DFT results

We ran r2SCAN meta-GGA on BaYPd4In2 [P-6m2] and found that its electrons per atom (filled shells, Ba 5p) is 6.0, its band centre from the Fermi level (filled shells, Ba 5p) is -13.79 eV, its electrons per atom (filled shells, Y 4d) is 1.9, its band centre from the Fermi level (filled shells, Y 4d) is -2.67 eV, its electrons per atom (filled shells, Pd 4d) is 9.4 and its band centre from the Fermi level (filled shells, Pd 4d) is -3.04 eV.

When AgPdTe [P4/nmm] is calculated with r2SCAN meta-GGA, the electrons per atom (filled shells, Te 5p) is 4.4 and the band centre from the Fermi level (filled shells, Te 5p) is -3.84 eV.

When Sc2Rh5AgB2 [P4/mbm] is calculated with r2SCAN meta-GGA, the electrons per atom (filled shells, B 2p) is 2.4 and the band centre from the Fermi level (filled shells, B 2p) is -4.36 eV.

When Sr2CuPuS5 [Cmc21] is calculated with r2SCAN meta-GGA, the electrons per atom (filled shells, Cu 3d) is 9.5, the band centre from the valence band top (filled shells, Cu 3d) is -2.51 eV, the electrons per atom (filled shells, Pu 6d) is 2.5, the electrons per atom (filled shells, Pu 5f) is 5.1, the band centre from the valence band top (filled shells, Pu 5f) is -1.38 eV and the electrons per atom (filled shells, S 3p) is 4.9.

We ran r2SCAN meta-GGA on VNi12Ga3 [P4/mmm] and found that its electrons per atom (filled shells, Ga 4p) is 2.5 and its band centre from the Fermi level (filled shells, Ga 4p) is -4.36 eV.

When nickel(III) fluoride [C2] is calculated with r2SCAN+U, the electrons per atom (filled shells, Ni 3d) is 7.8, the band centre from the valence band top (filled shells, Ni 3d) is -3.59 eV, the electrons per atom (filled shells, F 2p) is 5.6 and the band centre from the valence band top (filled shells, F 2p) is -2.71 eV.

When C3H7N3O3S [P21/c] is calculated with r2SCAN+rVV10, the electrons per atom (filled shells, N 2p) is 3.5, the band centre from the valence band top (filled shells, N 2p) is -5.33 eV, the electrons per atom (filled shells, S 3p) is 1.3 and the band centre from the valence band top (filled shells, S 3p) is -5.47 eV.

When Hf5VN6 [C2/m] is calculated with r2SCAN meta-GGA, the electrons per atom (filled shells, Hf 5d) is 2.4, the band centre from the Fermi level (filled shells, Hf 5d) is -4.92 eV, the electrons per atom (filled shells, V 3d) is 3.6, the band centre from the Fermi level (filled shells, V 3d) is -2.56 eV, the electrons per atom (filled shells, N 2p) is 4.2 and the band centre from the Fermi level (filled shells, N 2p) is -5.77 eV.

When Ba2PbPuO6 [Fm-3m] is calculated with r2SCAN+U, the electrons per atom (filled shells, Pu 6d) is 1.5, the band centre from the valence band top (filled shells, Pu 6d) is -3.55 eV, the electrons per atom (filled shells, Pu 5f) is 4.8, the band centre from the valence band top (filled shells, Pu 5f) is -1.40 eV, the electrons per atom (filled shells, O 2p) is 4.9 and the band centre from the valence band top (filled shells, O 2p) is -2.78 eV.

When C14H14N4O6 [P-1] is calculated with r2SCAN+rVV10, the electrons per atom (filled shells, N 2p) is 2.6 and the band centre from the valence band top (filled shells, N 2p) is -5.38 eV.

When Sc6GaAs2S3 [C2/m] is calculated with r2SCAN meta-GGA, the electrons per atom (filled shells, Sc 3d) is 1.9, the band centre from the Fermi level (filled shells, Sc 3d) is -3.01 eV, the electrons per atom (filled shells, Ga 4s) is 1.3, the band centre from the Fermi level (filled shells, Ga 4s) is -6.27 eV, the electrons per atom (filled shells, Ga 4p) is 2.6 and the band centre from the Fermi level (filled shells, Ga 4p) is -1.50 eV.

We ran r2SCAN meta-GGA on ErRuGe [Pnma] and found that its electrons per atom (filled shells, Er 5d) is 2.1, its band centre from the Fermi level (filled shells, Er 5d) is -2.39 eV, its electrons per atom (filled shells, Ru 4d) is 7.5, its band centre from the Fermi level (filled shells, Ru 4d) is -2.06 eV, its electrons per atom (filled shells, Ge 4s) is 1.3 and its band centre from the Fermi level (filled shells, Ge 4s) is -9.13 eV.

When MnZn6 [Fm-3m] is calculated with r2SCAN meta-GGA, the electrons per atom (filled shells, Mn 3d) is 6.1, the band centre from the Fermi level (filled shells, Mn 3d) is -2.53 eV, the electrons per atom (filled shells, Zn 3d) is 10 and the band centre from the Fermi level (filled shells, Zn 3d) is -7.71 eV.

When La4Pt2In [Pbam] is calculated with r2SCAN meta-GGA, the electrons per atom (filled shells, La 5d) is 2.1, the band centre from the Fermi level (filled shells, La 5d) is -1.93 eV, the electrons per atom (filled shells, La 4f) is 0.2, the band centre from the Fermi level (filled shells, La 4f) is -1.81 eV, the electrons per atom (filled shells, Pt 5d) is 8.9 and the band centre from the Fermi level (filled shells, Pt 5d) is -3.39 eV.

We ran r2SCAN meta-GGA on SrAl5 [P6/mmm] and found that its electrons per atom (filled shells, Al 3p) is 2.3 and its band centre from the Fermi level (filled shells, Al 3p) is -3.52 eV.

When Y2InAl2 [Cmmm] is calculated with r2SCAN meta-GGA, the electrons per atom (filled shells, Al 3p) is 2.2 and the band centre from the Fermi level (filled shells, Al 3p) is -2.57 eV.

When Ag9Au2Sn [P4/mmm] is calculated with r2SCAN meta-GGA, the electrons per atom (filled shells, Sn 5p) is 3.1 and the band centre from the Fermi level (filled shells, Sn 5p) is -3.46 eV.

We ran r2SCAN+rVV10 on Tl2SrInCl5 [Cmc21] and found that its electrons per atom (filled shells, Cl 3p) is 5.6 and its band centre from the valence band top (filled shells, Cl 3p) is -2.37 eV.

We ran r2SCAN meta-GGA on LaNiZn2 [R3m] and found that its electrons per atom (filled shells, Zn 3d) is 9.9 and its band centre from the Fermi level (filled shells, Zn 3d) is -7.38 eV.

We ran r2SCAN+rVV10 on C5H5NO3S [P21/c] and found that its electrons per atom (filled shells, C 2p) is 2.8, its band centre from the valence band top (filled shells, C 2p) is -4.97 eV, its electrons per atom (filled shells, H 1s) is 0.6, its band centre from the valence band top (filled shells, H 1s) is -6.23 eV, its electrons per atom (filled shells, O 2p) is 4.9 and its band centre from the valence band top (filled shells, O 2p) is -2.44 eV.

When Ba2NiCoN2 [Pmmm] is calculated with r2SCAN meta-GGA, the electrons per atom (filled shells, N 2p) is 4.4 and the band centre from the Fermi level (filled shells, N 2p) is -3.48 eV.

We ran r2SCAN meta-GGA on TaRuIrGa [I-4m2] and found that its electrons per atom (filled shells, Ta 5d) is 3.7, its band centre from the Fermi level (filled shells, Ta 5d) is -3.75 eV, its electrons per atom (filled shells, Ru 4d) is 7.4, its band centre from the Fermi level (filled shells, Ru 4d) is -2.74 eV, its electrons per atom (filled shells, Ir 5d) is 7.9 and its band centre from the Fermi level (filled shells, Ir 5d) is -3.69 eV.

When Zr5B2Te [I4/mcm] is calculated with r2SCAN meta-GGA, the electrons per atom (filled shells, Zr 4d) is 3.2, the band centre from the Fermi level (filled shells, Zr 4d) is -1.61 eV, the electrons per atom (filled shells, B 2p) is 2.5, the band centre from the Fermi level (filled shells, B 2p) is -2.31 eV, the electrons per atom (filled shells, Te 5s) is 1.5 and the band centre from the Fermi level (filled shells, Te 5s) is -13.01 eV.

We ran r2SCAN meta-GGA on Y2Ni7Zn3 [P2/m] and found that its electrons per atom (filled shells, Y 4d) is 2.3, its band centre from the Fermi level (filled shells, Y 4d) is -2.76 eV, its electrons per atom (filled shells, Ni 3d) is 8.9, its band centre from the Fermi level (filled shells, Ni 3d) is -1.82 eV, its electrons per atom (filled shells, Zn 3d) is 9.9 and its band centre from the Fermi level (filled shells, Zn 3d) is -7.46 eV.